Calculated properties

rhombohedral Ge2 Pb1 Si1 [R3m, rhombohedral] by GGA-PBEsol → density of electronic states g(E) within roughly 0.2 eV on either side of the Fermi level 0.144 states/eV per atom